* romarchite (SnO), freestanding sheet, 3 layers thick: PBEsol+D3(BJ) E_vac − E_VBM 4.23 eV [experiment: SnO (P4/nmm): ionisation energy 4.65 eV (film, p-type, measured in air, photoelectron spectroscopy in air)]
* pilsenite (Bi₄Te₃), phosphorus-on-tellurium substitution (P_Te) (6-fold site), 8.33% P doping: r2SCAN+D3(BJ) computed energy separation between the highest filled and lowest empty states 0.000 eV
* LiAgF₂ (space group #31): SCAN computed energy gap 1.54 eV
* cinnabar (HgS) (space group #154), arsenic-on-sulfur substitution (As_S), on 1 of 12 sublattice sites: DFT (PBEsol) (remark: doubtful: the moment doesn't fit the electron count, so bands are partly filled on this k-mesh) total spin moment per cell 0.774 μB, largest local spin magnetic moment μ_spin 0.161 μB
* TiSi, (100) film, about 7 Å thick: DFT (PBE) density of states within about 0.2 eV of the Fermi energy 0.724 states/eV per atom
* In₃Al₂As₄Sb(11-20) surface (space group #160), t_film = 4.3 Å: DFT (PBE) computed energy gap 1.59 eV
* Hf₃ZrPt₄Ge₄ (space group #215): DFT (PBEsol) hole effective mass (harmonic mean over directions) 0.353 mₑ, modulus of rigidity (Hill average) 65.75 GPa, modulus of elasticity (Hill average) 173.9 GPa, maximum zone-centre phonon frequency ω_max of the modelled cell 237.6 cm⁻¹, excess enthalpy over a mechanical mixture of F-43m ZrPtGe and F-43m HfPtGe -0.273 meV atom⁻¹, Poisson's ratio from the Hill-averaged bulk and shear moduli 0.323
* Pb2GeSi3C6 (space group P31m): DFT (PBEsol) density 6.897 g/cc, mean nearest-neighbour distance 1.954 angstrom, lattice constant a 5.718 angstrom, unit-cell parameter c 5.471 angstrom, Ge–neighbour distance averaged over the 4 closest atoms 1.949 angstrom, Pb–neighbour distance averaged over the 4 closest atoms 2.202 angstrom
* wurtzite AlAs (space group P63mc), (11-20) surface, 6.1 Å film: hybrid DFT (HSE06) electron affinity (EA) 4.25 eV [experiment: AlAs (F-43m): electron affinity 3.5 eV (approximate value)]
* hexagonal Ta5Si3 (space group P63/mcm), neutral Ta vacancy (8-fold site), 32-atom cell: DFT (r2SCAN) density of states within about 0.4 eV of the Fermi energy 0.608 states/eV per atom
* Cu₂ZnSiSe₄ (space group #82), neutral zinc on the copper site (Zn_Cu) (site 2 of 2), simulation box of 32 atoms: DFT (PBE) computed maximum gap around the Fermi energy 0.662 eV, computed energy separation between the highest filled and lowest empty states 0.000 eV [experiment: undoped Cu2ZnSiSe4 (wurtz-stannite, Pmn21): band gap 2.2 eV (indirect, E parallel to c, extrapolated to 0 K)]
* AgCrTiS₄ (space group #74): DFT (r2SCAN) formation energy per atom -1.07 eV/atom